First-principles data

[PBEsol] Mg3TiRh4 (P4/mmm): K0 = 150 GPa
[MACE-MPA-0 (machine-learned potential)] Pd3InSn2 (P6/mmm): K0 = 88 GPa
[SevenNet-l3i5 (machine-learned potential)] IrRhCoCu (P3m1): K0 = 197 GPa
[r2SCAN] Cd3Mg2Se4Te (Imm2): K0 = 48 GPa
[PBEsol] Cs4MgCdSn2 (C2/m): K0 = 12 GPa
[MACE-MPA-0+D3(BJ) (machine-learned potential)] YSiTe3 (P-31m): K0 = 19 GPa
[BEEF-vdW] Au2NiSn (P4/nmm): K0 = 99 GPa
[PET-OMat-S+D3(BJ) (machine-learned potential)] Pd3V2S8 (P-3m1): K0 = 28 GPa
[PBEsol] TiTaFePt (F-43m): K0 = 215 GPa
[Stillinger-Weber (force field)] Hg2Zn2SeTe3 (P-4m2): K0 = 50 GPa
[WC] ScInPo2 (P-3m1): K0 = 36 GPa
[PET-OMat-S (machine-learned potential)] Ta3Nb2CN4 (P3m1): K0 = 321 GPa
[PBEsol] RbKZnS (F-43m): K0 = 19 GPa
[PET-OMAD-S (machine-learned potential)] BaSe (P63/mmc): K0 = 37 GPa [experiment: BaSe (Fm-3m): bulk modulus 41.5 GPa]
[LDA] Ag2IrCl6 (R-3): K0 = 33 GPa
[EAM (force field)] AlCo2Cu4 (P1): K0 = 90 GPa
[PET-OMat-S (machine-learned potential)] Sc5PtAu4 (P4/mmm): K0 = 106 GPa
[r2SCAN] KHgTlCl6 (P312): K0 = 17 GPa
[MACE-MPA-0 (machine-learned potential)] Ca3Al3Sn2NbO14 (P321) (remark: doubtful: the cell is unstable against strain in DFT): K0 = 93 GPa
[rVV10] C8H14O6Te2 (P-1): K0 = 19 GPa
[SevenNet-l3i5 (machine-learned potential)] Co4Ni3Pt (P2/m): K0 = 230 GPa
[PET-MAD-S 1.6 (machine-learned potential)] LiBaCa3B3N6 (R-3m): K0 = 84 GPa
[PET-OMat-S (machine-learned potential)] Zr2VTe4 (P-1): K0 = 57 GPa
[PET-OMat-S (machine-learned potential)] MnPdPt2Ni2 (P2/m): K0 = 82 GPa
[PBEsol] TiScBr6 (R-3): K0 = 26 GPa
[r2SCAN] Ni2CuAl3 (P3m1), on the lattice of Ni2AgAl3: K0 = 94 GPa
[LDA] LaBr3 (R-3): K0 = 9 GPa
[PBEsol] TiMoPbC (P63mc): K0 = 136 GPa
[MACE-MPA-0 (machine-learned potential)] V5RhCd2 (P-4m2): K0 = 141 GPa
[PET-OMat-S (machine-learned potential)] Al5PtCo2 (I4/mmm): K0 = 145 GPa
[PET-OMat-S (machine-learned potential)] Cu3Co4Ni5 (Pmm2): K0 = 185 GPa
[HSE06] K2MnBr4 (I4/mmm), on the lattice of Rb2MnBr4: K0 = 13 GPa